DFT results

compound  method  γ_surf [J/m2]
B8 aluminium phosphide(11-24) slab  DFT (r2SCAN)  0.7